Al1 Sc1 Ti1 Zr1 (No. 129); PBEsol; enthalpy of formation: -0.2 eV atom⁻¹
Pb1 Se5 Sn4 (No. 12); MACE-MPA-0 (machine-learned potential); enthalpy of formation: -0.5 eV atom⁻¹
Ag1 Cl6 Cs1 Te1 (No. 149); r2SCAN (remark: doubtful: it includes the strain energy of another functional's geometry); enthalpy of formation: -1.1 eV atom⁻¹
Cu2 F4 O4 Pb3 Sr1 (No. 38); SevenNet-l3i5 (machine-learned potential); enthalpy of formation: -1.7 eV atom⁻¹
Lu1 O8 Ta2 Y1 (No. 82); revTPSS (remark: doubtful: it includes the strain energy of another functional's geometry); enthalpy of formation: -3.2 eV atom⁻¹
Ag3 Pd1 Sr2 Zn4 (No. 115); HSE06; enthalpy of formation: -0.3 eV atom⁻¹
Co4 Ni1 Pt1 (No. 191); r2SCAN; enthalpy of formation: -0.1 eV atom⁻¹
C4 Nb3 V3 (No. 38); PET-MAD-S 1.6 (machine-learned potential); enthalpy of formation: -0.3 eV atom⁻¹
Nb4Ag3 (P6/mmm); r2SCAN; enthalpy of formation: 0.3 eV atom⁻¹
ordered In0.5Ga0.5AlO3 (No. 15); PBEsol; enthalpy of formation: -2.3 eV atom⁻¹
C1 Ca2 Fe2 N1 P2 (No. 74); r2SCAN; enthalpy of formation: -0.7 eV atom⁻¹
ordered Cd0.2Hg0.4Zn0.4Se (No. 119); LDA (remark: doubtful: it includes the strain energy of another functional's geometry); enthalpy of formation: -0.4 eV atom⁻¹
Hg4 Mg2 S1 Se5 (No. 1); PBEsol; enthalpy of formation: -0.5 eV atom⁻¹
S4 Sb6 Te5 (No. 12), 2D form, 1 layer; rVV10; enthalpy of formation: -0.1 eV atom⁻¹
In1 Pd4 Sr1 (No. 216); BLYP (remark: doubtful: it includes the strain energy of another functional's geometry); enthalpy of formation: -0.5 eV atom⁻¹
Se4 Sn5 (No. 14); HSE06 (remark: doubtful: it includes the strain energy of another functional's geometry); enthalpy of formation: -0.3 eV atom⁻¹
Hf2TiIrO8 (Cmm2); HSE06 (remark: doubtful: it includes the strain energy of another functional's geometry); enthalpy of formation: -2.7 eV atom⁻¹
Ag3 Au2 Pd2 (No. 12); SCAN+rVV10 (remark: doubtful: it includes the strain energy of another functional's geometry); enthalpy of formation: -0.1 eV atom⁻¹
Ag3 Cu2 (No. 129); r2SCAN+D3(BJ)-ATM; enthalpy of formation: 0.0 eV atom⁻¹
Ga4 In2 P1 Sb5 (No. 156); SG4; enthalpy of formation: 0.0 eV atom⁻¹
HfRuSi (Pnma); WC (remark: doubtful: it includes the strain energy of another functional's geometry); enthalpy of formation: -0.9 eV atom⁻¹
ordered Re3Fe3Al0.5Ga1.5 (No. 42); r2SCAN; enthalpy of formation: 0.1 eV atom⁻¹
N2 P3 Sc4 Ta1 (No. 44); r2SCAN; enthalpy of formation: -1.4 eV atom⁻¹
Bi3SbAsSe2 (P-1); PET-MAD-S 1.6 (machine-learned potential); enthalpy of formation: -0.1 eV atom⁻¹
Al2 Ga2 La1 Y1 (No. 164); HSE06 (remark: doubtful: it includes the strain energy of another functional's geometry); enthalpy of formation: -0.7 eV atom⁻¹
As2 Cu2 Y1 (No. 164); N12 (remark: doubtful: it includes the strain energy of another functional's geometry); enthalpy of formation: -0.6 eV atom⁻¹
ordered Cu2Mo0.5W0.5Se4 (No. 119); MACE-MPA-0 (machine-learned potential) (remark: doubtful: it includes the strain energy of another functional's geometry); enthalpy of formation: -0.3 eV atom⁻¹
Cu1 In1 Y1 (No. 189); AM05 (remark: doubtful: it includes the strain energy of another functional's geometry); enthalpy of formation: -0.4 eV atom⁻¹
Hf3 S4 Se1 Te1 (No. 8), 2D form, 1 layer; vdW-DF3-opt2; enthalpy of formation: -1.4 eV atom⁻¹
Pd1 Si2 Y3 Zn3 (No. 189); HSE06 (remark: doubtful: it includes the strain energy of another functional's geometry); enthalpy of formation: -0.8 eV atom⁻¹
Cd2HgTe3 (Cc); PBEsol; enthalpy of formation: -0.3 eV atom⁻¹
Cu2 Hf1 (No. 191); PET-OMat-S (machine-learned potential); enthalpy of formation: -0.1 eV atom⁻¹